{"formula": "amorphous Al2O3/amorphous InGaZnO4 heterostructure", "case": "Ga atom (bonded to 4 O at 1.77 to 1.93 Å; 5.9 Å from the defect's centre; 2.2 Å into the amorphous InGaZnO4 from the interface) at C on O's site with added H (charge +3; 0.3 Å into the amorphous InGaZnO4 from the interface) in a stack", "xc": "r2SCAN ΔSCF on HSE06 geometries", "remark": "atoms' shifts narrowly missed their lab check; one small model of the interface; includes a wider rearrangement of the stack; atoms move off their sites; a lower structure may be missing", "Ga 2p chemical shift relative to the same atom in the absence of the defect [eV]": 0.37}
{"formula": "SiO(a) → O(a) + Si(a) dissociation step on the Ir(111) facet", "xc": "optB88-vdW//rev-vdW-DF2", "remark": "the same calculation in rev-vdW-DF2 missed its lab check", "ETS − EIS, with the adsorbed reactant as initial state [eV]": 1.35, "saddle-point energy with respect to the gaseous reactant [eV]": -1.51}
{"formula": "α-cristobalite SiO2(101) with 4.9 NH2 per nm²", "case": "band of the antisymmetric Si-N stretch of NH bonded to two Si (one mode per cell) at the reacting site after the step N-H* + SiMe3(NMe2) → N-SiMe3* + HNMe2, 1.6 nm² cell", "xc": "r2SCAN+rVV10", "remark": "such values missed their lab check in r2SCAN+rVV10; one of several forms of this termination; the product may have lower forms", "harmonic frequency ω [cm-1]": 965}
{"formula": "gaseous Sn(OSiMe3)4", "xc": "PBE0-D3(BJ)", "dipole moment [D]": 0.37, "HOMO energy, E_HOMO [eV]": -7.92, "theoretical HOMO-LUMO energy gap [eV]": 6.70, "zero point energy [kJ/mol]": 1210.6, "standard absolute molar entropy, 298 K [J/(mol K)]": 944, "harmonic vibrational frequency of the most intense IR band [cm-1]": 926}